formula, space group, system, functional, remark, result
YTi₂S₄I, P4/mmm, -, PBEsol+SOC, -, calculated electronic band gap 0.00 eV
L10 MnPd, -, -, AM05, not the ground state, magnetic moment per atom 2.20 μB per atom
ordered Hf₀.₂₅Ti₀.₇₅O₂, P2/m, -1.5% biaxial strain in the (001) plane, HSE, -, calculated electronic band gap 3.56 eV
CaMgNH, I41md, -1.5% biaxial strain in the (100) plane, PBE+D3(BJ), -, calculated lowest direct band-gap energy E_dir 1.601 eV